Calculated properties

crystal; case; method; remark; result
titanium replacing one host atom in the outermost plane of the tungsten (100) surface; -; r2SCAN+rVV10 on rescaled rev-vdW-DF2 geometries; the same calculation in rev-vdW-DF2 missed its lab check on pure metals; "substitution energy of Ti for W relative to bulk Ti and bulk W -1.42 eV; E_seg (vs. equivalent site 4.6 Å deep, negative when this site is preferred) -0.98 eV"
low-density non-crystalline InGaZnO₄ (mass density 5.53 g/cm³); O atom (bonded to 1 In and 2 Ga at 1.83 to 2.25 Å), defect-free, melt-quenched sample 5; r2SCAN; "such values missed their lab check; a learned potential made the glass"; "C_Q(¹⁷O) 5.09 MHz; ηQ 0.82"